DFT results

Formula & Case & Method & Remark & Result \\
\hline
free-standing HfO2 slab (parent phase: polar orthorhombic Pca21, orientation: (001), cation layers: 6) & polar c axis, 1×2 supercell, 2 OH⁻ adsorbed on the positive surface and as many H⁺ on the negative, 2 Lu substituting for Hf and 1 O vacancy, all per 52 Å² cell, dopants in the central layers & r2SCAN+rVV10 & not checked against measurements; sensitive to the arrangement of H; the k-mesh can miss a band edge; 4f levels left out & ionization energy at the positive polar face 6.68 eV; IE of the P⁻ face 7.09 eV; electron affinity χ of the positively poled surface 2.36 eV; χ (P⁻ surface) 2.77 eV; theoretical band gap (counting any surface states) 4.3 eV \\
freestanding ZrO2 membrane with (011) faces and 8 cation layers, derived from the monoclinic P21/c polymorph & with 1 adsorbed HCl per face in a 38 Å² surface unit cell & r2SCAN+rVV10 & not checked against measurements; sensitive to the arrangement of H; the k-mesh can miss a band edge & ionization energy averaged over both surfaces 8.02 eV; mean electron affinity of the two faces 3.74 eV; theoretical band gap (counting any surface states) 4.3 eV \\
free-standing Hf0.5Zr0.5O2 slab (parent phase: polar orthorhombic Pca21, orientation: (101), cation layers: 8) & polarization along c, Hf and Zr on alternating planes, (1×2) surface cell of 74 Å² with 3 OH⁻ bound to the positive side and 3 H⁺ to the negative side & r2SCAN+rVV10 & not checked against measurements; sensitive to the arrangement of H; the k-mesh can miss a band edge & ionization energy at the positive polar face 6.19 eV; IE of the P⁻ face 5.17 eV; electron affinity χ of the positively poled surface 2.60 eV; χ (P⁻ surface) 1.58 eV; theoretical band gap (counting any surface states) 3.6 eV \\
free-standing HfO2 slab (parent phase: polar orthorhombic Pca21, orientation: (110), cation layers: 8) & polar c axis, coverage of 3 HCl per 36 Å² on each face & r2SCAN+rVV10 & not checked against measurements; some molecules are loosely bound and turn easily; sensitive to the arrangement of H; the k-mesh can miss a band edge & ionization potential (IP) at the face with the higher vacuum level 7.95 eV; depth of the valence band maximum below the lower of the two surface vacuum levels 7.78 eV; E_vac − E_CBM at the surface with the higher vacuum level 3.74 eV; depth of the conduction band minimum below the lower of the two surface vacuum levels 3.56 eV; theoretical band gap (counting any surface states) 4.2 eV \\